Simulation summary

Task: estimate the rev-vdW-DF2 result for an ordered monolayer of the phosphonic acid C12H27O3P (R-PO(OH)2 → RPO3H* + ½ H2, R = dodecyl) on bare Ru(0001) surface (1-molecule cell, 3.97 molecules/nm²) (remark: not checked against measurements).
Answer: reaction energy per molecule relative to the uncoated surface and gas-phase molecules (negative = favorable) -2.97 eV, monolayer formation energy per unit area from the uncoated surface and the gas (negative if favourable) -11.8 eV/nm² and work function of the unfunctionalized surface 5.34 eV

Q: What does HSE give for In vacancy decorated with 2 H atoms near the amorphous HfO₂/amorphous In₂O₃ interface (z = 0.8 Å into amorphous In₂O₃, with z = 0 at interface 1) (remark: one site in one model)?
A: The net magnetic moment (spin only) in charge state +3 is 0.00 Bohr magnetons.

Q: What does rev-vdW-DF2 give for near-surface diffusion of O deeper into Ni/Si-terminated NiSi(010) (cell axes b < a < c, 1.7 O per nm², starting at the favoured surface site and ending at the favoured site ≤ 2.15 Å deep) (remark: not checked against measurements; a whole plane shifted sideways, so it may depend on the slab's size; a lower route may have been missed; rough, as the saddle is mainly a motion of other atoms)?
A: The zero-point energy correction to the barrier is -0.02 eV and the frequency prefactor evaluated at 300 °C is 5.5e+12 s⁻¹.

Q: What does PBEsol on HSE06 geometries give for B on C's site next to Ga on Si's site in 4H-SiC (P63mc) (4H polytype, charge -1, spin 1/2, on the hexagonal site of Si and the quasi-cubic site of C, about Cs symmetry)?
A: The total spin population on the B atoms is 0.36 electrons, the total spin population on the C atoms is 0.39 electrons, the total spin population on the Ga atoms is 0.13 electrons and the total spin population on the Si atoms is 0.12 electrons.

Q: What does r2SCAN+rVV10//rev-vdW-DF2 give for the reaction Si2H6* → 2 SiH3* on Ru/Si-terminated CsCl-type RuSi(110) precovered with 14.4 Si per nm² (0.97 nm² cell) (remark: the same calculation in rev-vdW-DF2 missed its lab check on clean surfaces' barriers; the surface itself rearranges)?
A: The barrier height from the adsorbed reactant to the transition state is 1.22 eV, the reverse activation energy relative to the separately adsorbed products is 1.79 eV and the transition-state energy referenced to the vapor-phase reactant is 0.87 eV.

Q: What does HSE06-D3(BJ)//r2SCAN+rVV10 with a CCSD(T) cluster correction give for the reaction O-GaMe2* + AcOH → O-GaMe(OAc)* + CH4 (co-reactant's ligand exchange; following O-H* + GaMe3 → O-GaMe2* + CH4; the grafted Ga is bonded to one O and one OH of the surface) on SiO₂(101) (α-cristobalite, 4.9 single silanols/nm²) (cell area 1.63 nm²) (remark: r2SCAN+rVV10 missed its lab check on barriers)?
A: The forward barrier from the adsorbed state is 0.88 eV, the TS energy relative to isolated reactants is -0.08 eV and the reverse activation barrier E_a,r with respect to the adsorbed products is 1.11 eV.

Task: estimate the r²SCAN result for an O atom (bonded to 1 Ga and 3 Zn; 2.72 Å from the defect) at interstitial H (charge -1; as H on metal; nearest metals Zn at 1.7 Å, Zn at 2.0 Å, Zn at 2.4 Å, Zn at 2.5 Å and Zn at 2.9 Å) in amorphous Ga-Zn oxide (Ga:Zn = 1:5) (remark: such values missed their lab check; a learned potential made the glass; usually not the lowest form at this charge).
Answer: ¹⁷O quadrupolar coupling constant C_Q -1.60 MHz and η (EFG) 0.76

Q: What does r2SCAN with a full core hole give for an O atom (neighbours Zn at 2.02 Å (which has 5 O), Zn at 2.06 Å (4 O), In at 2.17 Å (5 O), In at 2.22 Å (6 O)) in low-density amorphous InGaZnO₄ (5.53 g/cm³) (pristine, quenched model 6, 1 eV broadening, energies calibrated against the measured ZnO peak) (remark: such values missed their lab check; a learned potential made the glass)?
A: The O K-edge absorption threshold (taken at a cross-section of 0.25 Mb) is 531.82 eV, the normalized first moment of the O K-edge XAS spectrum over 528–548 eV is 538.10 eV, the E_peak (O K-edge XAS, peak 1 of 3) is 534.4 eV, the energy of the 2nd of 3 peaks in the O K-edge XANES is 538.2 eV and the O K-edge XAS peak energy E_peak (3rd of 3) is 541.8 eV.

Q: What does rev-vdW-DF2 give for the band of the Si-H stretch of SiH bonded to two Cl and Ge (one mode per cell) at the reacting site after the step SiH2Cl2(g) → SiHCl2* + H* (at the two atoms of one dimer (bare Ge and bare Ge)) on (2×1) reconstruction of clean Ge(001) (2.6 nm² surface cell) (remark: the product may have lower forms)?
A: The harmonic normal-mode frequency is 2124 cm-1.

Q: What does RPBE give for grain boundary diffusion of Ar along the Σ5 (310)[001] symmetric tilt grain boundary in fcc Rh (remark: the same calculation in r2SCAN missed its lab check)?
A: The migration energy of the Ar–vacancy pair on Rh sites along [001] is 2.02 eV, the migration energy of the Ar–vacancy pair on Rh sites along [13̄0] is 2.16 eV and the E_m of the Ar interstitial/interstitialcy along [13̄0] is 1.65 eV.

Task: estimate the harmonic transition-state theory on r2SCAN+rVV10//rev-vdW-DF2 result for the reaction MoH2Cp2* + O* → MoH2(cyclo[CCHCHCHCH])(Cp)* + OH* on Mo(111) (remark: the same calculation in rev-vdW-DF2 missed its lab check on barriers; an adsorbate's ring lies on the surface, and has nearly left its metal; further bonds break past the saddle).
Answer: common logarithm of the rate constant of the forward reaction in s⁻¹ per site, at 200 °C and unit coverages 1.0, common logarithm of the rate constant of the forward reaction in s⁻¹ per site, at 300 °C and unit coverages 3.1, common logarithm of the rate constant of the forward reaction in s⁻¹ per site, at 400 °C and unit coverages 4.5 and common logarithm of the rate constant of the back reaction in s⁻¹ per site, at 300 °C and unit coverages 5.1

Task: estimate the RPBE result for the Σ3 (111)[11̄0] STGB in RhAl (CsCl structure) (loaded normal to the GB at 0 K, lateral dimensions fixed, 28-site bicrystal, minimum width 4.2 Å, GB spacing 12 Å, 450 eV cutoff, strain relative to the clean bicrystal length, tension positive) (remark: not fully relaxed).
Answer: normal stress σ at a strain of 15% 9.1 GPa and normal stress σ at a strain of 18% 8.6 GPa

Q: What does r2SCAN ΔSCF on r2SCAN+rVV10 geometries give for a surface Si atom (bonded to O and 2 Si, and to Cl of the adsorbate; 1.5 Å below the adsorbate-free surface's top heavy atom) beside reacted SnCl4 (split into Cl3Sn (on Si) and Cl (on Si)) on Si(100)-(2×1) with every dimer capped by one OH and one H, the OH groups aligned on one side of the row (θ = 0.85 nm⁻²) (remark: its lab check passed, but had no case like this; the surface is metastable, as it has a lower form; other products may be lower)?
A: The Si 2p3/2 core-level binding energy (CLBE, from the surface's pre-adsorption vacuum level, aligned to one measured peak) is 105.36 eV, the E_B(Si 2p3/2) − E_B(substrate Si 2p3/2) is 1.79 eV, the ΔBE_initial(Si 2p3/2) vs. substrate peak is 1.17 eV and the Si 2p3/2 final-state shift vs. the substrate line is 0.62 eV.

Q: What does r²SCAN give for interstitial boron diffusion in IrO₂ (P4₂/mnm) (B at the maximum of the energy profile for [001] diffusion, neighboring 4 O) (remark: rough, from a coarse k-mesh)?
A: The relaxation volume ΔV_rel is 9.0 Å3.

Q: What does r²SCAN give for an O atom (bonded to 2 In and 1 Ga; 3.02 Å from the defect) at interstitial H (charge -1; as a hydroxyl; nearest metals Ga at 2.4 Å, In at 2.8 Å, In at 3.0 Å, In at 3.2 Å and Ga at 3.2 Å) in amorphous In-Ga-Zn oxide (In:Ga:Zn = 3:2:1) (remark: not checked against measurements; a learned potential made the glass; it may ionize in a larger cell; metals trap two of the electrons, and in HSE06 such forms are almost never as stable as charge +1; includes a lasting rearrangement of the glass; without the cell's charged background, about 0.2 eV higher per unit of positive charge; with the core hole its sign may differ)?
A: The initial-state contribution to the O 1s binding energy shift from the average over O atoms in the defect-free film is -0.06 eV and the initial-state contribution to the O 1s binding energy shift, referenced to the same atom with no defect present is 0.19 eV.

Task: estimate the PBEsol on rescaled r2SCAN geometries result for C trapped at a vacancy of Si in NbSi2 (P6222) (remark: not checked against measurements).
Answer: base-10 logarithm of the number of vacancies per host atom needed to bind half of the carbon atoms at 100 °C -24.0, base-10 logarithm of the number of vacancies per host atom needed to bind half of the carbon atoms at 400 °C -13.6 and base-10 logarithm of the number of vacancies per host atom needed to bind half of the carbon atoms at 800 °C -8.8